Computed values

DFT (PBE) run on sphalerite (ZnS) (remark: doubtful: it includes the strain energy of another functional's geometry) finished: energy relative to the P63mc (form 1) structure = -1.02 meV/atom